Simulation summary

When a neutral vacant titanium site (VTi) (14-fold site) in Ti6Al2P [P-62m] (54-atom supercell) is calculated with optB86b-vdW, the density of electronic states g(E) within roughly 0.4 eV on either side of the Fermi level is 1.026 states/eV per atom.